{"compound": "N on O's site in amorphous In-Ga oxide (In:Ga = 1:1)", "system": "Fermi level at the conduction band minimum, against ½N2 and ½O2", "method": "DD-PBE0", "remark": "a learned potential made the glass; not checked against measurements, and a related check on crystals missed; a single hole may be bound too weakly", "σ of the defect formation energy E^f over all sampled sites for q = 0 [eV]": 0.17}